{"formula": "indium gallium aluminum nitride In2GaAlN4", "sg": "P2_1", "case": "+4.5% shear strain between [100] and [010]", "xc": "GFN1-xTB (tight binding)", "lowest optical phonon at the zone centre (negative if imaginary) [cm⁻¹]": 69.04}
{"formula": "GeZr3O8", "sg": "I4/mmm", "xc": "PBE", "lowest optical phonon at the zone centre (negative if imaginary) [cm⁻¹]": -527.9}